First-principles data

| Compound | Symmetry | Theory | Result |
|---|---|---|---|
| Ni$_{6}$Be$_{5}$Zn$_{3}$ | P4/mmm | r²SCAN | r2SCAN resistivity of a square wire of width 8 nm at 300 K 20.6 μΩ·cm |
| PrCu2Ga3 | P6/mmm | r²SCAN | r2SCAN resistivity of a square wire of width 8 nm at 300 K 33.3 μΩ·cm |
| Sc2Mg3N | P-3m1 | r²SCAN | r2SCAN resistivity of a square wire of width 8 nm at 300 K 32.3 μΩ·cm; density × phonon-limited electrical resistivity at 300 K 63.4 μΩ cm g/cm³ |
| ordered Zr$_{0.25}$Ti$_{0.75}$B$_{2}$ | P6/mmm | r²SCAN | r2SCAN resistivity of a square wire of width 8 nm at 300 K 26.6 μΩ·cm |
| LaNiSn$_{2}$ | Cmcm | r²SCAN | r2SCAN resistivity of a square wire of width 8 nm at 300 K 39.4 μΩ·cm |
| DyLuZn$_{2}$Ga$_{2}$ | P3m1 | r²SCAN | r2SCAN resistivity of a square wire of width 8 nm at 300 K 41.4 μΩ·cm |
| CaZn2Al2Ge2 | P-3m1 | r²SCAN | r2SCAN resistivity of a square wire of width 8 nm at 300 K 36.3 μΩ·cm |
| Ti5B4C3 | P-3m1 | r²SCAN | r2SCAN resistivity of a square wire of width 8 nm at 300 K 38.8 μΩ·cm |
| V$_{6}$IrSi | Pm$\bar{3}$ | r²SCAN | r2SCAN resistivity of a square wire of width 8 nm at 300 K 104.0 μΩ·cm |
| ScNiGa$_{2}$ | Cmcm | r²SCAN | r2SCAN resistivity of a square wire of width 8 nm at 300 K 24.9 μΩ·cm |
| tetragonal MoZnGa2 | #139 | r²SCAN | r2SCAN resistivity of a square wire of width 8 nm at 300 K 42.8 μΩ·cm |
| NdCu2Ga2 | I4/mmm | r²SCAN | r2SCAN resistivity of a square wire of width 8 nm at 300 K 26.6 μΩ·cm |
| Y4SbTe3 | Pm-3m | r²SCAN | r2SCAN resistivity of a square wire of width 8 nm at 300 K 46.5 μΩ·cm |
| SrCo$_{2}$Al$_{9}$ | P6/mmm | r²SCAN | r2SCAN resistivity of a square wire of width 8 nm at 300 K 24.0 μΩ·cm |
| NbW$_{3}$C$_{3}$N | Pmm2 | r²SCAN | r2SCAN resistivity of a square wire of width 8 nm at 300 K 43.5 μΩ·cm |
| TiVC$_{2}$ | Pmmn | r²SCAN | r2SCAN resistivity of a square wire of width 8 nm at 300 K 39.5 μΩ·cm |